1. a single Ru adatom on Co(0001) with Ru in a quarter of its top layer: transition-state theory on RPBE (remark: not checked against measurements; the added element's arrangement is assumed) per-path rate constant for hopping in the lowest-barrier direction at 25 °C 950000 s⁻¹, per-path rate constant for hopping in the lowest-barrier direction at 100 °C 1.8e+07 s⁻¹, per-path rate constant for hopping in the lowest-barrier direction at 250 °C 5e+08 s⁻¹, per-path rate constant for hopping in the lowest-barrier direction at 400 °C 3.2e+09 s⁻¹
2. individual Rh atom on the (0001) surface of Ti: transition-state theory on PBEsol (remark: the same calculation in r2SCAN+rVV10 missed its lab check on barriers; the program warned about an electronic state) per-path rate constant for hopping in the lowest-barrier direction at 25 °C 1.3e+07 s⁻¹, per-path rate constant for hopping in the lowest-barrier direction at 100 °C 1.5e+08 s⁻¹, per-path rate constant for hopping in the lowest-barrier direction at 250 °C 2.4e+09 s⁻¹, per-path rate constant for hopping in the lowest-barrier direction at 400 °C 1.1e+10 s⁻¹
3. isolated Rh atom on pristine Pnma-NiSi(010) (b < a, c): transition-state theory on r2SCAN+rVV10 (remark: this method missed its lab check on barriers; probably depends on the cell's size; the thin slab distorts; the surface is metastable, as it has a lower form) per-path rate constant for hopping in the lowest-barrier direction at 25 °C 7.4e-11 s⁻¹, per-path rate constant for hopping in the lowest-barrier direction at 100 °C 2.8e-06 s⁻¹, per-path rate constant for hopping in the lowest-barrier direction at 250 °C 0.47 s⁻¹, per-path rate constant for hopping in the lowest-barrier direction at 400 °C 370 s⁻¹
4. Cu monomer on a monolayer of Ti strained pseudomorphically to Ta(110): transition-state theory on RPBE with PBEsol's prefactor (remark: not checked against measurements; the added element's arrangement is assumed) per-path rate constant for hopping in the lowest-barrier direction at 25 °C 3.3e+08 s⁻¹, per-path rate constant for hopping in the lowest-barrier direction at 100 °C 1.8e+09 s⁻¹, per-path rate constant for hopping in the lowest-barrier direction at 250 °C 1.3e+10 s⁻¹, per-path rate constant for hopping in the lowest-barrier direction at 400 °C 3.8e+10 s⁻¹
5. isolated Ag_ad on pseudomorphic Ag_2ML/W(110): transition-state theory on PBEsol with r2SCAN+rVV10's prefactor (remark: not checked against measurements; probably depends on the cell's size; the added element's arrangement is assumed) per-path rate constant for hopping in the lowest-barrier direction at 25 °C 3.9e+07 s⁻¹, per-path rate constant for hopping in the lowest-barrier direction at 100 °C 3.5e+08 s⁻¹, per-path rate constant for hopping in the lowest-barrier direction at 250 °C 4.1e+09 s⁻¹, per-path rate constant for hopping in the lowest-barrier direction at 400 °C 1.6e+10 s⁻¹
6. single Cu adatom on a bilayer of Rh adopting the in-plane lattice of Cu(111): transition-state theory on RPBE (remark: not checked against measurements; the adatom is partly embedded, or the surface buckles under it; probably depends on the cell's size; the added element's arrangement is assumed; the prefactor is assumed, and may be tenfold off; only a scale, as the barrier is under 3 kT) per-path rate constant for hopping in the lowest-barrier direction at 25 °C 3.5e+11 s⁻¹, per-path rate constant for hopping in the lowest-barrier direction at 100 °C 7.8e+11 s⁻¹, per-path rate constant for hopping in the lowest-barrier direction at 250 °C 2.1e+12 s⁻¹, per-path rate constant for hopping in the lowest-barrier direction at 400 °C 3.9e+12 s⁻¹
7. single molybdenum adatom on Ru(0001) whose surface layer is a quarter Pt: transition-state theory on PBEsol with r2SCAN+rVV10's prefactor (remark: not checked against measurements; the added element's arrangement is assumed) per-path rate constant for hopping in the lowest-barrier direction at 25 °C 9.5e-08 s⁻¹, per-path rate constant for hopping in the lowest-barrier direction at 100 °C 0.00075 s⁻¹, per-path rate constant for hopping in the lowest-barrier direction at 250 °C 21 s⁻¹, per-path rate constant for hopping in the lowest-barrier direction at 400 °C 6000 s⁻¹
8. W monomer on a monolayer of Pd strained pseudomorphically to Mo(110): transition-state theory on PBEsol with r2SCAN+rVV10's prefactor (remark: not checked against measurements; the adatom is metastable, as it's lower once it enters or rearranges the surface; the added element's arrangement is assumed) per-path rate constant for hopping in the lowest-barrier direction at 25 °C 8e-06 s⁻¹, per-path rate constant for hopping in the lowest-barrier direction at 100 °C 0.032 s⁻¹, per-path rate constant for hopping in the lowest-barrier direction at 250 °C 390 s⁻¹, per-path rate constant for hopping in the lowest-barrier direction at 400 °C 74000 s⁻¹
9. single Mo adatom on monolayer MoS₂: transition-state theory on HSE06//r2SCAN+rVV10 with r2SCAN+rVV10's prefactor (remark: the same calculation in r2SCAN+rVV10 missed its lab check on barriers; functionals disagree on its spin; only a scale, as the barrier is under 3 kT) per-path rate constant for hopping in the lowest-barrier direction at 250 °C 2e+11 s⁻¹, per-path rate constant for hopping in the lowest-barrier direction at 400 °C 3.7e+11 s⁻¹
10. single gold adatom on the silicon (100)-(2×1) surface with one hydrogen atom bonded to every dimer atom: transition-state theory on r2SCAN+rVV10 (remark: this method missed its lab check on barriers; the prefactor is assumed, and may be tenfold off) per-path rate constant for hopping in the lowest-barrier direction at 25 °C 0.0027 s⁻¹, per-path rate constant for hopping in the lowest-barrier direction at 100 °C 4.1 s⁻¹, per-path rate constant for hopping in the lowest-barrier direction at 250 °C 19000 s⁻¹, per-path rate constant for hopping in the lowest-barrier direction at 400 °C 2.2e+06 s⁻¹
11. single Cu adatom on diamond(111), with one H on each top C atom: transition-state theory on rev-vdW-DF2 with r2SCAN+rVV10's prefactor (remark: the same calculation in r2SCAN+rVV10 missed its lab check on barriers; a lower site between the capping atoms may have been missed; only a scale, as the barrier is under 3 kT) per-path rate constant for hopping in the lowest-barrier direction at 25 °C 7.3e+11 s⁻¹, per-path rate constant for hopping in the lowest-barrier direction at 100 °C 7.6e+11 s⁻¹, per-path rate constant for hopping in the lowest-barrier direction at 250 °C 8e+11 s⁻¹, per-path rate constant for hopping in the lowest-barrier direction at 400 °C 8.3e+11 s⁻¹
12. a single Ti adatom on Ni(111): transition-state theory on r2SCAN+rVV10 with RPBE's prefactor (remark: this method missed its lab check on barriers) per-path rate constant for hopping in the lowest-barrier direction at 25 °C 3e+10 s⁻¹, per-path rate constant for hopping in the lowest-barrier direction at 100 °C 7.6e+10 s⁻¹
13. single Si adatom on bare C54-TiSi2(001): transition-state theory on r2SCAN+rVV10 (remark: this method missed its lab check on barriers; the thin slab distorts; the surface is metastable, as it has a lower form) per-path rate constant for hopping in the lowest-barrier direction at 25 °C 2.3e-06 s⁻¹, per-path rate constant for hopping in the lowest-barrier direction at 100 °C 0.011 s⁻¹, per-path rate constant for hopping in the lowest-barrier direction at 250 °C 180 s⁻¹, per-path rate constant for hopping in the lowest-barrier direction at 400 °C 40000 s⁻¹
14. a single H adatom on Ir(111): transition-state theory on RPBE with r2SCAN+rVV10's prefactor (remark: the same calculation in r2SCAN+rVV10 missed its lab check on barriers; only a scale, as the barrier is under 3 kT) per-path rate constant for hopping in the lowest-barrier direction at 400 °C 2e+12 s⁻¹
15. single Pt atom adsorbed on the pristine β-Mo₂N(001) surface: transition-state theory on RPBE with rev-vdW-DF2's prefactor (remark: the same calculation in r2SCAN+rVV10 missed its lab check on barriers) per-path rate constant for hopping in the lowest-barrier direction at 25 °C 4.1e-15 s⁻¹, per-path rate constant for hopping in the lowest-barrier direction at 100 °C 1e-09 s⁻¹, per-path rate constant for hopping in the lowest-barrier direction at 250 °C 0.0015 s⁻¹, per-path rate constant for hopping in the lowest-barrier direction at 400 °C 3.9 s⁻¹
16. a single Rh adatom on Rh(111) with a quarter monolayer of O: transition-state theory on r2SCAN+rVV10 (remark: not checked against measurements; the slab's magnetism may be an artefact; the added element's arrangement is assumed; the prefactor is assumed, and may be tenfold off) per-path rate constant for hopping in the lowest-barrier direction at 25 °C 1.5e+06 s⁻¹, per-path rate constant for hopping in the lowest-barrier direction at 100 °C 3.9e+07 s⁻¹, per-path rate constant for hopping in the lowest-barrier direction at 250 °C 1.8e+09 s⁻¹, per-path rate constant for hopping in the lowest-barrier direction at 400 °C 1.6e+10 s⁻¹
17. single aluminum adatom on bare TiN(111) ending in Ti: transition-state theory on RPBE with rev-vdW-DF2's prefactor (remark: the same calculation in r2SCAN+rVV10 missed its lab check on barriers; the program warned about an electronic state; the slab's magnetism may be an artefact; only a scale, as the barrier is under 3 kT) per-path rate constant for hopping in the lowest-barrier direction at 400 °C 2.3e+11 s⁻¹
18. homoepitaxial Al adatom on Al(111) under 1.5% biaxial tensile strain: transition-state theory on r2SCAN+rVV10 (remark: not checked against measurements; only a scale, as the barrier is under 3 kT) per-path rate constant for hopping in the lowest-barrier direction at 25 °C 4.4e+11 s⁻¹, per-path rate constant for hopping in the lowest-barrier direction at 100 °C 6.8e+11 s⁻¹, per-path rate constant for hopping in the lowest-barrier direction at 250 °C 1.1e+12 s⁻¹, per-path rate constant for hopping in the lowest-barrier direction at 400 °C 1.4e+12 s⁻¹
19. a single F adatom on Pd(111): transition-state theory on PBEsol (remark: the same calculation in r2SCAN+rVV10 missed its lab check on barriers) per-path rate constant for hopping in the lowest-barrier direction at 25 °C 6.2e+09 s⁻¹, per-path rate constant for hopping in the lowest-barrier direction at 100 °C 2.7e+10 s⁻¹, per-path rate constant for hopping in the lowest-barrier direction at 250 °C 1.4e+11 s⁻¹, per-path rate constant for hopping in the lowest-barrier direction at 400 °C 3.5e+11 s⁻¹
20. individual Cl adatom on a bare (100)-oriented cubic TaN substrate with structural distortion: transition-state theory on r2SCAN+rVV10 with rev-vdW-DF2's prefactor (remark: this method missed its lab check on barriers; the program warned about an electronic state; the slab's magnetism may be an artefact; a soft, vacancy-free slab, unlike the real crystal) per-path rate constant for hopping in the lowest-barrier direction at 25 °C 1.7e+06 s⁻¹, per-path rate constant for hopping in the lowest-barrier direction at 100 °C 2.9e+07 s⁻¹, per-path rate constant for hopping in the lowest-barrier direction at 250 °C 7.4e+08 s⁻¹, per-path rate constant for hopping in the lowest-barrier direction at 400 °C 4.5e+09 s⁻¹